First-principles data

Q: What does RPBE ΔSCF on r2SCAN+rVV10 geometries give for a surface Ir atom (bonded to O and 9 Ir, and to In of the adsorbate; 1.2 Å below the adsorbate-free surface's top heavy atom; one of 3 alike) beside intact adsorbed InMe3 on Ir(111)-(2×2) with 0.25 ML of O in fcc sites (θ = 0.98 nm⁻²) (remark: its lab check passed, but had no case like this; at best metastable, as a reacted form is lower)?
A: The Ir 4f7/2 core-level binding energy (CLBE, Fermi-level reference, aligned to one measured peak) is 60.70 eV and the Ir 4f7/2 chemical shift referenced to the substrate's own Ir 4f7/2 line is -0.11 eV.